{"compound": "decomposition of surface-bound MoH(CO) to surface-bound Mo(CO) and hydrogen adatom on Mo(110)", "method": "rev-vdW-DF2", "d(Mo–H) at the transition state for the bond being cleaved [Å]": 3.00, "abs(ν_imag) at the TS, rigid slab [cm^-1]": 693, "Bader charge on the adsorbate in the transition state (net) [e]": -1.11, "zero-point energy contribution to the forward activation barrier [eV]": -0.05}